Calculated properties

crystal; space group; system; theory; result
cubic YPtPdIn; #216; -; PET-OMat-S (machine-learned potential); minimum optical phonon frequency ω_min at the Γ point (imaginary modes negative) 55.37 1/cm
trigonal Zr4Si2CN; #164; -; PET-MAD-S 1.6 (machine-learned potential); minimum optical phonon frequency ω_min at the Γ point (imaginary modes negative) 85.32 1/cm
rhombohedral LuTiN2; #166; in the unit cell of YTiN2; DFT-PBEsol; "minimum optical phonon frequency ω_min at the Γ point (imaginary modes negative) 146.6 1/cm; basal-plane resistivity due to electron-phonon scattering at 300 K 23.41 μΩ-cm; phonon-limited resistivity along the c axis at 300 K 19.02 μΩ-cm; electron-phonon mass enhancement parameter λ 0.522; electron mean free path (EMFP) at 300 K 5.062 nm"
cubic Ag3SbO4; #218; +1% uniaxial deformation along [110]; DFT-PBEsol; minimum optical phonon frequency ω_min at the Γ point (imaginary modes negative) -33.90 1/cm
Fe2P-type barium iodide; -; -; DFT (r2SCAN); "minimum optical phonon frequency ω_min at the Γ point (imaginary modes negative) 31.50 1/cm; average electronic part of the relative permittivity 4.050; n∞ (orientational average) 2.013; birefringence Δn (ne − no) -0.029"
TiIrCoAl; F-43m; at 16 GPa; DFT (r2SCAN); minimum optical phonon frequency ω_min at the Γ point (imaginary modes negative) 219.5 1/cm
CsAuF6; R-3m; +0.5% biaxial strain in the (0001) plane; DFT-PBEsol; minimum optical phonon frequency ω_min at the Γ point (imaginary modes negative) -25.52 1/cm
orthorhombic BaSr5Si2O10; #42; -1.2% isotropic strain within the (001) plane; DFT-PBEsol; "minimum optical phonon frequency ω_min at the Γ point (imaginary modes negative) 40.88 1/cm; average electronic part of the relative permittivity 3.616; n∞ (orientational average) 1.901"
HfTiN2S; I4mm; -; hybrid DFT (HSE06); minimum optical phonon frequency ω_min at the Γ point (imaginary modes negative) 59.00 1/cm
trigonal Ti3TaIn2C2; #156; -; DFT-PBEsol; "minimum optical phonon frequency ω_min at the Γ point (imaginary modes negative) 66.83 1/cm; basal-plane resistivity due to electron-phonon scattering at 300 K 18.07 μΩ-cm; phonon-limited resistivity along the c axis at 300 K 57.42 μΩ-cm; electron-phonon mass enhancement parameter λ 0.290; electron mean free path (EMFP) at 300 K 15.87 nm"
cubic HfPdAgAl; #216; -; hybrid DFT (HSE06); minimum optical phonon frequency ω_min at the Γ point (imaginary modes negative) 97.97 1/cm
trigonal Co2In2Ge; #164; -; DFT (r2SCAN); minimum optical phonon frequency ω_min at the Γ point (imaginary modes negative) 133.9 1/cm
SiC2P4; Pn-3m; -; PET-MAD-S 1.6 (machine-learned potential); minimum optical phonon frequency ω_min at the Γ point (imaginary modes negative) -272.5 1/cm
trigonal Ba2CaTe3; #164; -; DFT (LDA); minimum optical phonon frequency ω_min at the Γ point (imaginary modes negative) 59.83 1/cm
trigonal Al4N3P; #156; pressure: 3 GPa; MACE-MPA-0 (machine-learned potential); minimum optical phonon frequency ω_min at the Γ point (imaginary modes negative) 102.0 1/cm
hexagonal SrRu3Ga2; #191; -; DFT-PBEsol; minimum optical phonon frequency ω_min at the Γ point (imaginary modes negative) -95.67 1/cm
rhombohedral WSTe; #160; +1% isotropic strain within the (0001) plane; r2SCAN+D3(BJ); minimum optical phonon frequency ω_min at the Γ point (imaginary modes negative) 21.06 1/cm
WC-type ruthenium monoboride; -; (11-20)-plane biaxial strain: +3.6%, cell clamped out of plane; DFT (r2SCAN); minimum optical phonon frequency ω_min at the Γ point (imaginary modes negative) 431.8 1/cm
tetragonal Mn2P (dimanganese phosphide); #140; -; DFT (r2SCAN); minimum optical phonon frequency ω_min at the Γ point (imaginary modes negative) 175.9 1/cm
hexagonal BBr3 (boron bromide); #176; pressure: 4 GPa; r2SCAN+D3(BJ); minimum optical phonon frequency ω_min at the Γ point (imaginary modes negative) 53.71 1/cm
orthorhombic Y2RuPtZn; #44; -; PET-OMat-S (machine-learned potential); minimum optical phonon frequency ω_min at the Γ point (imaginary modes negative) 101.3 1/cm
orthorhombic Ta2NiIrPt2Zn2; #21; -1.6% isotropic strain within the (001) plane; CHGNet 0.3.0 (machine-learned potential); minimum optical phonon frequency ω_min at the Γ point (imaginary modes negative) 17.13 1/cm
NbCrCo; Imma; at 6 GPa; DFT-PBEsol; minimum optical phonon frequency ω_min at the Γ point (imaginary modes negative) 126.9 1/cm
Cu3N; Pm-3m; +1.6% biaxial strain in the (110) plane; MACE-MPA-0 (machine-learned potential); minimum optical phonon frequency ω_min at the Γ point (imaginary modes negative) 84.69 1/cm
tetragonal ScCuSe2; #113; in the unit cell of ScCuS2; MACE-MPA-0 (machine-learned potential); minimum optical phonon frequency ω_min at the Γ point (imaginary modes negative) 66.21 1/cm
rhombohedral CaB2SnO6; #167; -; HISS+SOC; minimum optical phonon frequency ω_min at the Γ point (imaginary modes negative) 63.54 1/cm
hexagonal Ti2PtPdGa2; #187; -; DFT-PBEsol; minimum optical phonon frequency ω_min at the Γ point (imaginary modes negative) 82.10 1/cm
tetragonal Ru2PdSi2; #127; -; DFT-PBEsol; minimum optical phonon frequency ω_min at the Γ point (imaginary modes negative) 73.93 1/cm
In4NPAs2; P3m1; -1.5% biaxial strain in the (10-10) plane; SevenNet-0 (machine-learned potential); minimum optical phonon frequency ω_min at the Γ point (imaginary modes negative) 21.06 1/cm
hexagonal Zr3O2S; #194; -; DFT-PBEsol; minimum optical phonon frequency ω_min at the Γ point (imaginary modes negative) 82.48 1/cm
LaBiCu2O2Te2; P4mm; on the lattice of LaYCu2O2Te2; DFT (r2SCAN); minimum optical phonon frequency ω_min at the Γ point (imaginary modes negative) 32.81 1/cm
cubic Cs2OsZnC6N6; #225; -; MACE-MPA-0 (machine-learned potential); minimum optical phonon frequency ω_min at the Γ point (imaginary modes negative) 21.52 1/cm